DFT-r2SCAN run on Y2RhAuGa4 (Amm2) finished: states at the Fermi level per eV per atom of its element (Y 4d) = 0.60, states at the Fermi level per eV per atom of its element (Rh 4d) = 0.40, states at the Fermi level per eV per atom of its element (Au 5d) = 0.076, states at the Fermi level per eV per atom of its element (Ga 4s) = 0.026, states at the Fermi level per eV per atom of its element (Ga 4p) = 0.25
r²SCAN+rVV10 run on AsTe3 (Cmmm) finished: states at the Fermi level per eV per atom of its element (As 4s) = 0.039, states at the Fermi level per eV per atom of its element (As 4p) = 0.47, states at the Fermi level per eV per atom of its element (Te 5s) = 0.034, states at the Fermi level per eV per atom of its element (Te 5p) = 0.48
DFT-r2SCAN run on Y6SiS5 (C2/m) finished: states at the Fermi level per eV per atom of its element (Y 4d) = 0.57, states at the Fermi level per eV per atom of its element (Si 3p) = 0.11, states at the Fermi level per eV per atom of its element (S 3p) = 0.065
r²SCAN+U run on RbPuIrO6 (C2/m) finished: states at the Fermi level per eV per atom of its element (Pu 6d) = 0.012, states at the Fermi level per eV per atom of its element (Pu 5f) = 0.15, states at the Fermi level per eV per atom of its element (Ir 5d) = 0.38, states at the Fermi level per eV per atom of its element (O 2p) = 0.084
DFT-r2SCAN run on V3GeC (Cmcm) finished: states at the Fermi level per eV per atom of its element (V 3d) = 0.84, states at the Fermi level per eV per atom of its element (Ge 4s) = 0.006, states at the Fermi level per eV per atom of its element (Ge 4p) = 0.090, states at the Fermi level per eV per atom of its element (C 2p) = 0.062
DFT-r2SCAN run on BiMgTiO5 (P21/c) finished: states at the Fermi level per eV per atom of its element (Bi 6s) = 0.30, states at the Fermi level per eV per atom of its element (Bi 6p) = 0.027, states at the Fermi level per eV per atom of its element (Ti 3d) = 0.14, states at the Fermi level per eV per atom of its element (O 2p) = 0.16
DFT-r2SCAN run on YPd7Sb2 (I4/mmm) finished: states at the Fermi level per eV per atom of its element (Y 4d) = 0.39, states at the Fermi level per eV per atom of its element (Pd 4d) = 0.23, states at the Fermi level per eV per atom of its element (Sb 5s) = 0.039, states at the Fermi level per eV per atom of its element (Sb 5p) = 0.58
DFT-r2SCAN run on GdNi2Sn2 (P4/nmm) finished: states at the Fermi level per eV per atom of its element (Gd 5d) = 0.59, states at the Fermi level per eV per atom of its element (Gd 4f) = 0.040, states at the Fermi level per eV per atom of its element (Ni 3d) = 0.47, states at the Fermi level per eV per atom of its element (Sn 5s) = 0.029, states at the Fermi level per eV per atom of its element (Sn 5p) = 0.28
DFT-r2SCAN run on Sc3Mn7B2 (R-3m) finished: states at the Fermi level per eV per atom of its element (Sc 3d) = 0.74, states at the Fermi level per eV per atom of its element (Mn 3d) = 0.56, states at the Fermi level per eV per atom of its element (B 2p) = 0.10
DFT-r2SCAN run on La2Au4InGe3 (P-4m2) finished: states at the Fermi level per eV per atom of its element (La 5d) = 0.58, states at the Fermi level per eV per atom of its element (La 4f) = 0.11, states at the Fermi level per eV per atom of its element (Au 5d) = 0.10, states at the Fermi level per eV per atom of its element (In 5s) = 0.078, states at the Fermi level per eV per atom of its element (In 5p) = 0.31, states at the Fermi level per eV per atom of its element (Ge 4s) = 0.038
DFT-r2SCAN run on VCo4Ge2 (R-3m) finished: states at the Fermi level per eV per atom of its element (V 3d) = 0.68, states at the Fermi level per eV per atom of its element (Co 3d) = 0.54, states at the Fermi level per eV per atom of its element (Ge 4s) = 0.017, states at the Fermi level per eV per atom of its element (Ge 4p) = 0.18
DFT-r2SCAN run on Yb2Cu4As3 (P-62m) finished: states at the Fermi level per eV per atom of its element (Yb 5d) = 0.16, states at the Fermi level per eV per atom of its element (Yb 4f) = 1.19, states at the Fermi level per eV per atom of its element (Cu 3d) = 0.094, states at the Fermi level per eV per atom of its element (As 4s) = 0.015, states at the Fermi level per eV per atom of its element (As 4p) = 0.26
DFT-r2SCAN run on Sr7Sn3N2 (Cmmm) finished: states at the Fermi level per eV per atom of its element (Sr 4d) = 0.069, states at the Fermi level per eV per atom of its element (Sn 5s) = 0.031, states at the Fermi level per eV per atom of its element (Sn 5p) = 0.25, states at the Fermi level per eV per atom of its element (N 2p) = 0.046
DFT-r2SCAN run on SrAu4Sn (F-43m) finished: states at the Fermi level per eV per atom of its element (Sr 4d) = 0.18, states at the Fermi level per eV per atom of its element (Au 5d) = 0.049, states at the Fermi level per eV per atom of its element (Sn 5s) = 0.048, states at the Fermi level per eV per atom of its element (Sn 5p) = 0.50
r²SCAN+rVV10 run on TlCuUTe4 (P21/m) finished: states at the Fermi level per eV per atom of its element (Tl 6s) = 0.024, states at the Fermi level per eV per atom of its element (Tl 6p) = 0.018, states at the Fermi level per eV per atom of its element (Cu 3d) = 0.098, states at the Fermi level per eV per atom of its element (U 6d) = 0.066, states at the Fermi level per eV per atom of its element (U 5f) = 0.42, states at the Fermi level per eV per atom of its element (Te 5s) = 0.007
DFT-r2SCAN run on ScNi5P (P4/mmm) finished: states at the Fermi level per eV per atom of its element (Sc 3d) = 0.074, states at the Fermi level per eV per atom of its element (Ni 3d) = 0.27, states at the Fermi level per eV per atom of its element (P 3p) = 0.26
DFT-r2SCAN run on SrNiIrCu (R3m) finished: states at the Fermi level per eV per atom of its element (Sr 4d) = 0.081, states at the Fermi level per eV per atom of its element (Ni 3d) = 0.52, states at the Fermi level per eV per atom of its element (Ir 5d) = 0.70, states at the Fermi level per eV per atom of its element (Cu 3d) = 0.20
DFT-r2SCAN run on ZrNbMn (I4mm) finished: states at the Fermi level per eV per atom of its element (Zr 4d) = 0.59, states at the Fermi level per eV per atom of its element (Nb 4d) = 0.53, states at the Fermi level per eV per atom of its element (Mn 3d) = 0.43
DFT-r2SCAN run on HfVInC (P-6m2) finished: states at the Fermi level per eV per atom of its element (Hf 5d) = 0.32, states at the Fermi level per eV per atom of its element (V 3d) = 0.75, states at the Fermi level per eV per atom of its element (In 5s) = 0.016, states at the Fermi level per eV per atom of its element (In 5p) = 0.13, states at the Fermi level per eV per atom of its element (C 2p) = 0.045
DFT-r2SCAN run on Mg3Ag4Ga4 (C2/m) finished: states at the Fermi level per eV per atom of its element (Ag 4d) = 0.061, states at the Fermi level per eV per atom of its element (Ga 4s) = 0.071, states at the Fermi level per eV per atom of its element (Ga 4p) = 0.50
DFT-r2SCAN run on La2NiCu3Si4 (P-4m2) finished: states at the Fermi level per eV per atom of its element (La 5d) = 0.50, states at the Fermi level per eV per atom of its element (La 4f) = 0.079, states at the Fermi level per eV per atom of its element (Ni 3d) = 0.57, states at the Fermi level per eV per atom of its element (Cu 3d) = 0.11, states at the Fermi level per eV per atom of its element (Si 3p) = 0.29
DFT-r2SCAN run on SrLa8Co4 (I4/m) finished: states at the Fermi level per eV per atom of its element (Sr 4d) = 0.97, states at the Fermi level per eV per atom of its element (La 5d) = 0.84, states at the Fermi level per eV per atom of its element (La 4f) = 0.078, states at the Fermi level per eV per atom of its element (Co 3d) = 0.26
DFT-r2SCAN run on Sr2AuGa3 (Pmm2) finished: states at the Fermi level per eV per atom of its element (Sr 4d) = 0.23, states at the Fermi level per eV per atom of its element (Au 5d) = 0.062, states at the Fermi level per eV per atom of its element (Ga 4s) = 0.023, states at the Fermi level per eV per atom of its element (Ga 4p) = 0.33
DFT-r2SCAN run on Ca3SiN (Pm-3m) finished: states at the Fermi level per eV per atom of its element (Ca 3d) = 0.30, states at the Fermi level per eV per atom of its element (Si 3p) = 1.64, states at the Fermi level per eV per atom of its element (N 2p) = 0.27
r²SCAN+U run on InVO2 (C2/m) finished: states at the Fermi level per eV per atom of its element (In 5s) = 0.031, states at the Fermi level per eV per atom of its element (In 5p) = 0.047, states at the Fermi level per eV per atom of its element (V 3d) = 0.092, states at the Fermi level per eV per atom of its element (O 2p) = 0.022
DFT-r2SCAN run on Sr2IrZn (Amm2) finished: states at the Fermi level per eV per atom of its element (Sr 4d) = 0.34, states at the Fermi level per eV per atom of its element (Ir 5d) = 0.39, states at the Fermi level per eV per atom of its element (Zn 3d) = 0.009
DFT-r2SCAN run on Nb3Mn8Rh (P3m1) finished: states at the Fermi level per eV per atom of its element (Nb 4d) = 0.90, states at the Fermi level per eV per atom of its element (Mn 3d) = 0.56, states at the Fermi level per eV per atom of its element (Rh 4d) = 0.71
DFT-r2SCAN run on Y2PtSn2 (C2/m) finished: states at the Fermi level per eV per atom of its element (Y 4d) = 0.85, states at the Fermi level per eV per atom of its element (Pt 5d) = 0.20, states at the Fermi level per eV per atom of its element (Sn 5s) = 0.025, states at the Fermi level per eV per atom of its element (Sn 5p) = 0.29
DFT-r2SCAN run on Zr2As (I4/mmm) finished: states at the Fermi level per eV per atom of its element (Zr 4d) = 0.75, states at the Fermi level per eV per atom of its element (As 4s) = 0.012, states at the Fermi level per eV per atom of its element (As 4p) = 0.10
DFT-r2SCAN run on Hf2AuAl3 (Fmmm) finished: states at the Fermi level per eV per atom of its element (Hf 5d) = 0.58, states at the Fermi level per eV per atom of its element (Au 5d) = 0.085, states at the Fermi level per eV per atom of its element (Al 3p) = 0.090
DFT-r2SCAN run on ordered Hf0.8Zr0.2Ru (P4/mmm) finished: states at the Fermi level per eV per atom of its element (Hf 5d) = 0.16, states at the Fermi level per eV per atom of its element (Zr 4d) = 0.22, states at the Fermi level per eV per atom of its element (Ru 4d) = 0.11
DFT-r2SCAN run on Sc6PdZn3 (P21/m) finished: states at the Fermi level per eV per atom of its element (Sc 3d) = 0.95, states at the Fermi level per eV per atom of its element (Pd 4d) = 0.23, states at the Fermi level per eV per atom of its element (Zn 3d) = 0.020